First-principles data

Formula & Space group & Case & Theory & Remark & Result \\
\hline
the (310) twin boundary in monoclinic HfO2 & - & - & r²SCAN & from thin grains and few k-points, so it can be tenths of an eV off; the two grains' band edges are offset, which narrows the gap; a lower structure may exist & highest occupied level relative to the bulk valence band maximum 0.59 eV; lowest empty level relative to the bulk conduction band minimum 0.00 eV \\
the first transition state in the aqueous cleavage of the Ge-Si bond of GeH(OH)2-SiH3 (a cluster model of SiGe) by HF2⁻ & - & 3 further explicit waters, etchant at 1 mol/L, direct path with no adduct; at this point: Ge-F forms, Ge-Si breaks and 2 H transfers & B3LYP-D4/C-PCM & - & Ge-Si distance (bond to the leaving group) 3.481 Å; magnitude of the imaginary frequency 84 cm-1; Ge-F distance (forming bond) 1.812 Å; angle between the forming bond and the bond to the leaving group 166 degrees \\
zirconium(IV) oxide & Pca2$_{1}$ & rhenium atom occupying a zirconium lattice site, in the growth that favours it most, with chemical potentials relative to the elements of 0 eV for Re and -6.26 eV for Zr & r2SCAN with HSE06 band edges & not checked against measurements & formation energy with Fermi level at valence band top (charge -3) 14.80 eV; formation energy with Fermi level in mid gap 1.12 eV \\
hydroxyl-terminated α-Al$_{2}$O$_{3}$(0001) (15.3 μ-OH/nm²) & - & band of the O-H stretch of hydrogen-bonded OH bonded to two Al and Hf (2 modes per cell) at the reacting site before the step O-H* + O-HfCl3* → (O)2HfCl2* + HCl (earlier: HfCl4 binds at O-H and loses Cl as HCl), 1.4 nm² cell & PBEsol & not checked against measurements & infrared intensity (per cell, field normal to the surface) 10 km/mol \\
bare GaN(10$\bar{1}$0) with an in-plane strain of +3.0% & - & reaction NH3(g) → NH2* + H* (dissociative adsorption; NH2 goes to the Ga atom and H to the N atom) at two bonded surface atoms (bare Ga and bare N), 1.40 nm² cell & r2SCAN+rVV10 & - & length of the new N-Ga bond in the product 1.86 Å; length of the new H-N bond in the product 1.02 Å \\
the reaction HN(CH3)2* → N(CH3)2* + H* on Al/Sc-terminated Al3Sc(111) & - & - & optB88-vdW//rev-vdW-DF2 & not checked against measurements & reaction energy (each species adsorbed separately) -0.11 eV \\
gaseous MoO2F & - & 10 Pa in 100 Pa of N2 & unimolecular rate theory on r2SCAN-D4//PBE0-D3(BJ) & the same calculation in ωB97M-V missed its lab check on main-group rates & log10 of an upper bound on the total one-step unimolecular decomposition rate in s⁻¹ (100 °C) -66.2; log10 of an upper bound on the total one-step unimolecular decomposition rate in s⁻¹ (200 °C) -49.5; log10 of an upper bound on the total one-step unimolecular decomposition rate in s⁻¹ (300 °C) -38.6; log10 of an upper bound on the total one-step unimolecular decomposition rate in s⁻¹ (400 °C) -31.0 \\
lead zirconate titanate 50/50 & R3m & tin atom occupying a titanium lattice site, with the pure elements as reservoirs & HSE06 & a hybrid suits this metal reservoir poorly; not checked against measurements & formation energy with Fermi level in mid gap 4.72 eV; most stable charge with Fermi level in mid gap 0.00 e; formation energy with Fermi level at valence band top (charge 0) 4.72 eV \\
AlMo$_{3}$ & Pm$\bar{3}$n & off-center substitutional O at the Al site & RPBE + defect scattering theory & not checked against measurements & residual resistivity in the dilute limit 30.9 μΩ cm per at.% \\
ferroelectric Pca2_1 Hf$_{0.5}$Zr$_{0.5}$O$_{2}$(111) film sandwiched between Ru(0001) electrodes under short-circuit conditions & - & 6 cation planes thick, ordered alloy, hcp Ru strained to fit the film, abrupt single-domain model, polarization counted from cubic fluorite, with Ta in place of all the outermost cations and 1/2 O added for each outermost cation at its top interface & PBEsol with a finer k-mesh on r2SCAN+rVV10 geometries & not checked against measurements & energy difference between the polarities (polarized up minus down) -0.48 J/m² \\
bare Mo(110) & - & surface Mo atom (bonded to 2 H and 10 Mo; level with the adsorbate-free surface's top heavy atom) beside the adsorbed product of the step H2 → H* + H* (H2 dissociates at a bond to H), coverage 0.89 per nm² & r2SCAN+rVV10 & the product may have lower forms & bond length Mo-H 1.93 Å; shortest bond length Mo-Mo 2.66 Å; longest bond length Mo-Mo 3.14 Å \\
rhenium & P6$_{3}$/mmc & I$_{1}$ stacking fault on (0001), under 3% compressive strain along the plane's normal, counting the work against that constant stress & PBEsol on r2SCAN geometries & not checked against measurements & fault energy 58.6 mJ/m² \\
Br in place of one Co atom 0.2 Å below the Al/Co-terminated CoAl(110) surface & - & Br relaxes off the site & rev-vdW-DF2 & - & height of Br above the clean surface's top atoms 1.69 Å; displacement of Br from the lattice site 2.31 Å; distance from Br to the nearest Co 2.43 Å; distance from Br to the nearest Al 2.70 Å; Bader charge of Br -0.66 e; largest displacement of a host atom 0.11 Å \\
LaIr4B4 & P42/n & r2SCAN structure & LAK & - & ballistic conductance per area (across the (001) plane) 0.375 ×10¹⁵ S/m²; ballistic conductance per area (across the (100) plane) 0.168 ×10¹⁵ S/m²; ballistic conductance per area (across the (110) plane) 0.174 ×10¹⁵ S/m²; ballistic conductance per area (across the (101) plane) 0.346 ×10¹⁵ S/m²; ballistic conductance per area (across the (111) plane) 0.324 ×10¹⁵ S/m² \\
Ca and Si co-doped wurtzite GaN (25% and 25% of cation sites, respectively) & - & stress-free, one quasi-random Ga24Ca12Si12N48 cell & HSE06 & not checked against measurements & lattice constant a 3.285 Å; lattice constant c 5.180 Å \\
Mo adatom on a free-standing 1T-PtS$_{2}$ monolayer containing a single top-layer S vacancy & - & - & HSE06+rVV10 on r2SCAN+rVV10 geometries & not checked against measurements; assumes that the spin changes freely; leaving the opening costs more; a lower state that displaces an atom of the sheet isn't counted & barrier to pass through the sheet from its deepest site 2.27 eV \\